{"formula": "Ba8MgAu4", "sg": "C2/m, no. 12", "xc": "r2SCAN meta-GGA", "average Bader volume of Ba [Å3]": 40.2, "average Bader volume of Mg [Å3]": 69.8, "average Bader volume of Au [Å3]": 45.3}
{"formula": "Cu2RhSeS2", "sg": "C2/m, no. 12", "xc": "r2SCAN meta-GGA", "⟨ε_2^inter⟩ (800–2500 nm)": 17}